First-principles data

CH3 on an otherwise clean W(110) surface, coverage 0.88 × 10¹⁴ cm⁻², molecular state by vdW-DF2 → shortest bond length between an C atom of the adsorbate and an W atom of the surface 2.35 Å